1. MgSn₂O₃ in Pnma: r2SCAN enthalpy of formation -1.84 eV/atom
2. cesium oxalate in Pbam: derived from HSE06, and from the study of self-trapping (r2SCAN, with the carrier's self-interaction removed), with any spin-orbit correction calculated conduction band minimum relative to the small hole polaron level, with any spin-orbit correction to Eg 1.73 eV
3. Y₂Ir₆Ga₉ in P6/mmm: r2SCAN mass density 10.69 g/cm3, signed distance to the hull of all other phases (positive above) 186 meV per atom, E_coh 5.01 eV/atom, N(EF) 0.62 per eV per atom
4. Ba8BiV15O40(SeO3)8 in Pm: HSE06 calculated Eg^SOC 2.91 eV
5. Cd₂SbBr₂ in P2₁: r2SCAN+D4 bulk modulus B0 27 GPa
6. Fe13Cu2Si4 in Cmcm: r2SCAN mass density 7.42 g/cm3, E_coh 4.73 eV/atom, N(EF) 0.58 per eV per atom
7. pyrochlore Pt₂In₂O₇: r2SCAN mass density 9.73 g/cm3, signed distance to the hull of all other phases (positive above) -113 meV per atom, E_coh 4.55 eV/atom
8. CsW₂ReTe₃ (001) in P2₁/m: r2SCAN+rVV10 γ_surf 0.27 J m⁻²
9. CsMo₂₀Sb₈P₁₆ in P-6m2: PBEsol net magnetization 0.00 μB per atom
10. Ho₁₄Si₃As₁₃ in P-6m2: r2SCAN mass density 7.96 g/cm3, signed distance to the hull of all other phases (positive above) 26 meV per atom, N(EF) 0.11 per eV per atom
11. Sr₃Hg₉TeS₁₁ in P1: r2SCAN+rVV10 net magnetization 0.00 μB per atom
12. TaRe2C2 in P63/mmc, rich: C: r2SCAN surface energy of the most stable facet and termination in the C-rich limit 3.26 J m⁻², C-rich-limit work function ϕ of the energetically favoured termination of the easiest-to-form face 4.91 eV
13. Rb₂NaLiCa₄I₁₂ in C2/m: r2SCAN net magnetization 0.00 μB per atom
14. thallium phosphide in P-3m1: r2SCAN+rVV10 V/N 24.2 Å3/atom
15. HfTi₂Si₆ in Cmcm, slab: large: r2SCAN (remark: −1.56 eV on another face) adsorption energy E_ads of F at the r2SCAN level -2.05 eV
16. Ta₈Au₃C₄ in P-3m1: r2SCAN calculated band gap 0.00 eV
17. TlAuS₂ in P42₁2: HSE06 calculated Eg^SOC 0.71 eV, mass density 7.34 g/cm3, signed distance to the hull of all other phases (positive above) 41 meV per atom
18. Ag₂₄BiO₄(PO₄)₇ in I23: r2SCANh V/N 13.8 Å3/atom
19. Zr6CN3 in R3, (11-26) surface: r2SCAN γ_surf 2.22 J m⁻²
20. Mg₁₅AlSi₁₅BAs₂₄P₈ (110) in P1: r2SCAN γ_surf 0.77 J m⁻²
21. Li4CaW3O12 in P2/c: r2SCAN bulk modulus B0 83 GPa
22. CaScInTeSe6 in C2: r2SCAN+rVV10 V/N 27.4 Å3/atom
23. IrPd₃Sb₄ (10-10) in P-3m1: RPBE energy of hydrogen adsorption with the revised Perdew–Burke–Ernzerhof (RPBE) functional -0.20 eV
24. LaRu₂ZnP (001) in P4/nmm, slab: large: RPBE energy of nitrogen adsorption with the revised Perdew–Burke–Ernzerhof (RPBE) functional -0.45 eV